Simulation summary

Compound  Space group  Method  Result
rock-salt SrTe  Fm-3m  r2SCAN+rVV10  net magnetization 0.00 Bohr magnetons per atom
Na2BaTi2N4  I41/acd  r²SCAN  net magnetization 0.00 Bohr magnetons per atom
RbRhSe2  R-3m  r2SCAN+rVV10  net magnetization 0.00 Bohr magnetons per atom
CsNa2As  Fm-3m  r²SCAN  ΔEf -0.41 eV per atom